Calculated properties

Task: estimate the HSE06 on r²SCAN geometries result for a Ga atom (bonded to 5 O; 2.62 Å from the defect) at interstitial H (charge -1; as a hydroxyl; nearest metals In at 2.4 Å, Ga at 2.6 Å, In at 2.8 Å, Ga at 3.1 Å and Ga at 3.3 Å) in amorphous In-Ga mixed oxide with a molar In-to-Ga ratio of 1:1 (remark: such values missed their lab check; a learned potential made the glass; metals trap two of the electrons, and in HSE06 such forms are almost never as stable as charge +1).
Answer: quadrupole coupling C_Q of ⁷¹Ga 28.9 MHz

Task: estimate the harmonic transition-state theory on rev-vdW-DF2 result for the reaction Mo(PhEt)2* → Mo(cyclo[C(CHCH3)CHCHCHCHCH])(PhEt)* + H* on Mo(110) precovered with 4.6 NH per nm² (1.75 nm² cell, PhEt: ethylbenzene) (remark: this method missed its lab check on clean surfaces' barriers; the barrier may be far too high, as the path may not begin at the reactant's lowest pose; may be too fast, as any rise to the separated fragments isn't counted).
Answer: log10 of the forward rate constant in s⁻¹ (200 °C) 10.2, log10 of the forward rate constant in s⁻¹ (300 °C) 10.8 and log10 of the forward rate constant in s⁻¹ (400 °C) 11.2

Q: What does HSE06 + one-dimensional multiphonon theory give for an Au-on-Ti substitution (Au_Ti) in tetragonal strontium titanium trioxide (space group I4/mcm, No. 140) (spin state with total moment 1 μB for defect charge -2 and 0 μB for defect charge -3) (remark: one charge is never the lowest (negative U); one vibration describes it poorly; depends on the cell's size; may include a distortion of the host itself; other routes probably dominate; depends on where the coupling is taken; such values missed their lab check badly, and real capture can be far faster)?
A: The direct multiphonon capture cross-section at 300 K (hole capture at charge -3) is 2.7e-16 cm², the direct multiphonon capture cross-section at 150 K (hole capture at charge -3) is 3.1e-16 cm², the direct multiphonon capture cross-section at 450 K (hole capture at charge -3) is 3.4e-16 cm², the direct multiphonon capture coefficient at 300 K (hole capture at charge -3) is 1.8e-09 cm³/s and the activation energy of the capture cross-section near 300 K (hole capture at charge -3) is 0.01 eV.

Q: What does ωB97M-V//r²SCAN+rVV10 give for the reaction BH3(g) → BH2* + H* (dissociative adsorption) at two neighbouring top atoms (bare C and bare C) on otherwise H-covered diamond(111) (0.88 nm² cell) (remark: not checked against measurements; a structure isn't fully relaxed; its electronic state is in doubt)?
A: The reaction energy (from the separated reactants to the product) is -4.29 eV.

Q: What does r²SCAN give for the Zr-Sr pair (Zr_Hf–Sr_Hf) in monoclinic hafnium(IV) oxide (space group P2₁/c, No. 14) (charge state -2) (remark: such values missed their lab check, which had only other elements)?
A: The initial-state Hf 4f binding-energy shift from the perfect crystal (one atom 2.7 Å from the defect's centre) is -0.52 eV.

Q: What does ωB97M-V/C-PCM//B3LYP-D4 give for aqueous Si-Si bond cleavage of SiF₂-Si by HF plus H₃O⁺, ten-atom silicon cage capped with H, edge site, as on the (100) face (cluster model) (extra explicit H2O: 3, etchant: 1 mol/L, preassociated, mechanism: associative) (remark: this method missed its lab check; B3LYP-D4 and ωB97M-V disagree, so the saddle may be misplaced)?
A: The Gibbs energy barrier at 25 °C (largest rise from the reactants or any minimum reached first) is 127.5 kJ/mol and the log10 of the Eyring rate per bond in s⁻¹ (25 °C, 1 mol/L of preassociated etchant) is -9.6.

Task: estimate the ωB97X-D3(BJ) result for the transition state of the gas-phase silylation Co(tmeda)Cl2 + SiH2Cl2 → Co(SiHCl2)(tmeda)Cl + HCl (quartet path; tmeda: tetramethylethylenediamine).
Answer: H-Cl distance (forming bond) 1.63 Å and H-Cl Mayer bond order (forming bond) 0.34

Task: estimate the HSE06 on r²SCAN geometries result for an O atom (bonded to 4 Zn; to 5 Zn without the defect; 2.20 Å from the defect) at an O vacancy holding two H (charge +2; as one H on metal and a hydroxyl; the missing O was bonded to 1 Ga and 3 Zn; nearest metals Ga at 1.7 Å, Zn at 2.1 Å, Zn at 2.1 Å, Zn at 2.3 Å and Zn at 3.4 Å) in amorphous Ga-Zn mixed oxide with a molar Ga-to-Zn ratio of 1:5 (remark: such values missed their lab check; a learned potential made the glass).
Answer: quadrupole coupling C_Q of ¹⁷O -2.76 MHz

Task: estimate the RPBE ΔSCF on r²SCAN+rVV10 geometries result for a C atom (in C4H12NSi; bonded to N and 3 C) of the adsorbed product of the step SiH2(NHtBu)2 → SiH2(NHtBu)* + NHtBu* on bare TiN (100) substrate (surface concentration Γ = 0.86 nm⁻²) (remark: its lab check passed, but had no case like this; the program warned about the relaxation's electronic state; the product may have lower forms; the hole is probably overscreened in this small cell).
Answer: core-level C 1s binding energy (from the Fermi level, calibrated to one measured line) 287.61 eV

Task: estimate the r²SCAN+rVV10 result for the band of the Al-O stretch of OH bonded to two Al and Ru (2 modes per cell) at the reacting site after the step Ru(dmbd)(CO)3 → Ru(dmbd)(CO)2* + CO (dmbd = 2,3-dimethylbutadiene) on hydroxyl-covered (0001) face of alpha-Al₂O₃ with 15.3 bridged OH groups/nm² (computational cell 1.4 nm² in area) (remark: not checked against measurements; the product may have lower forms).
Answer: infrared intensity (per cell, field normal to the surface) 85 km/mol

Q: What does rev-vdW-DF2 give for Ta at one outermost-plane N site of the N-terminated ε-TaN(101̄1) slab (Ta shifts off the site during geometry optimization) (remark: this method missed its lab check on pure metals; reference state: metastable, as a structure with a displaced host atom lies over 1 eV lower)?
A: The segregation energy (from the like site 4.8 Å deep, negative if this site is favored) is -6.23 eV.

Q: What does ωB97M-V//r²SCAN+rVV10 give for SiMe3(NMe2) adsorbed on fluorinated hexagonal La2O3(0001), with 15.0 F per nm² (molecular adsorption, coverage 0.83 nm⁻²) (remark: not checked against measurements; one of several forms of this termination; the surface is metastable, as it has a lower form)?
A: The adsorption energy (negative if bound) is -1.24 eV.